Calculated properties

InGaPAs [R3m], +1.2% biaxial strain in the (0001) plane
functional: DFT (LDA)
atomic volume: 24 Å3/atom

PrAu2Cd [Fm-3m]
functional: DFT-PBEsol
remark: not the ground state
electronic density of states near the Fermi level (within about 0.2 eV): 2.668 states/eV per atom
mean magnitude of the group velocity on the Fermi surface: 1.416 10⁵ m/s
spin polarisation near the Fermi level: 75.27 %
maximum site-projected spin moment: 1.966 μB

coesite (SiO2), +2.25% (001) biaxial strain
functional: DFT-r2SCAN
average in-plane stress (tensile positive): 4.798 GPa

ZnSn3 [P63/mmc]
functional: PBEsol+D3(BJ)
electronic density of states near the Fermi level (within about 0.2 eV): 0.487 states/eV per atom

Zr2Au [I4/mmm]
functional: DFT-PBEsol
remark: doubtful
electronic density of states near the Fermi level (within about 0.2 eV): 0.531 states/eV per atom

CdVBiO6 [P-1], lattice fixed to that of CdTaVO6
functional: PBEsol0
calculated band-gap energy: 2.9 eV

In4Ga4P5As3 [Cm], Cm order with 58% unlike pairs
functional: DFT (LDA)
remark: doubtful: it includes the strain energy of another functional's geometry
E − E(Cm order, 50% unlike pairs): -0.844 meV/atom

Heusler AuCuZn2 [Fm-3m]
functional: PBE+D3
remark: without LO-TO splitting
highest Γ-point phonon frequency: 163 cm⁻¹

BiAlO3 [I4/mcm]
functional: DFT-r2SCAN
atomic volume: 11 Å3/atom

L12 Ni3Mn
functional: SCAN
net spin moment: 1.4 μB/atom
experiment: saturation moment per atom 1.1 μB (Cu3Au type, 0 K, ordered)

Ru2CoNi [Pmmm]
functional: DFT-PBE
ΔE_f: 0.2 eV/atom

HfSn2GeO8 [Cmm2], -1.5% strain applied along the [100] axis
functional: DFT (LDA)
unit-cell edge length a: 6.479 angstrom
lattice constant b: 6.601 angstrom
unit-cell parameter c: 6.275 angstrom
crystal density: 7.629 g/cm^3
mean nearest-neighbor separation: 1.946 angstrom
minimum first-shell distance around Ge: 1.873 angstrom